compound, symmetry, functional, optical absorption per unit volume of a small spherical particle in water between 400 and 700 nm [μm²/μm³], optical absorption per unit volume of a small spherical particle in water between 700 and 1350 nm [μm²/μm³]
SrCa2LaTe4, P2/m, r2SCAN+rVV10, 1.8, 11
Rh₂MnSc, No. 123, r²SCAN, 16, 5.6
Dy₉Sb₅O₅, No. 85, r²SCAN, 9.4, 7.5
Au₂AgMg, No. 119, r²SCAN, 31, 2.0
AuPd₆Nb, No. 123, r²SCAN, 9.7, 2.7
Cu₈CaSb₄, No. 87, r²SCAN, 13, 7.4
Al₂Mg₅, No. 12, r²SCAN, 4.7, 1.5
WNiPt2, Pmmm, r²SCAN, 8.6, 3.3
BaCaPdAl, R3m, r2SCAN+rVV10, 52, 6.0
SnAu₂Ca, No. 225, r²SCAN, 25, 2.0
Au₂SbSe, No. 166, r²SCAN, 14, 2.8
ZnPt₄Ni₃, No. 139, r²SCAN, 14, 3.6
TaNi3Se4, P-43m, r²SCAN, 7.8, 11
GaPd₄Sr₂Sb₃, No. 115, r²SCAN, 34, 6.3
Ga₃CoSc, No. 221, r²SCAN, 11, 4.4
AlAg₄, No. 198, r²SCAN, 14, 3.3